Simulation summary

Calculations on an O vacancy near the interface of the (001) face of monoclinic HfO2 on amorphous SiO2 (located in the monoclinic-phase HfO2, 0.5 Å off interface #2) with DFT-HSE06 (remark: one site in one model; includes a wider rearrangement of the stack; this method missed its lab check) yield a trap energy above the monoclinic HfO2 valence band, +2/+1 transition of 3.20 eV and a trap energy above the monoclinic HfO2 valence band, +1/0 transition of 3.34 eV.